Calculated properties

r²SCAN+rVV10 predicts that Dy$_6$MgSc$_2$HfS$_{14}$ (P2/m) has a bulk modulus of 64 GPa.

r²SCAN predicts that SrCaHgSn (P4/nmm) has a bulk modulus of 37 GPa.

r²SCAN+rVV10 predicts that InSbTe$_3$ (R3m) has a shear modulus of 6 GPa and a Young's modulus of 16 GPa.

r²SCAN predicts that SiSeS (I41/a) has a formation energy of -0.6 eV per atom.